Crystal & Symmetry & Method & Remark & ΔH_f [eV/atom] \\
\hline
Ag3Bi & Pm-3m & r²SCAN & doubtful: it includes the strain energy of another functional's geometry & 0.14 \\
TaHfN2 & P4/mmm & PET-OMat-S (machine-learned potential) & - & -1.36 \\
Gd6Co6AsP16 & I-43m & PBE+U & - & -0.79 \\
TiSiC2 & Pmm2 & PBEsol & - & 0.27 \\